Calculated properties

- As1 Fe1 Li1 (P4/nmm, tetragonal): DFT (PBE) density of states within about 0.2 eV of the Fermi level 0.588 states/eV per atom, spin polarisation near the Fermi level -47.65 %, largest spin moment on one atom 0.382 μB
- Ga1 In4 Sb5 (R3m, rhombohedral): DFT (PBE) (remark: doubtful) density of states within about 0.2 eV of the Fermi level 0.033 states/eV per atom
- Cr1 Mn1 Te2 (P-3m1, trigonal): DFT (PBEsol) density of states within about 0.2 eV of the Fermi level 0.638 states/eV per atom, mean Fermi velocity 3.070 10⁵ m/s, spin polarisation near the Fermi level -2.65 %, largest spin moment on one atom 3.585 μB
- (010) Mo3 Nb2 W1 surface (Cmm2, orthorhombic), 6.8 Å thick film: DFT (PBEsol) density of states within about 0.2 eV of the Fermi level 0.971 states/eV per atom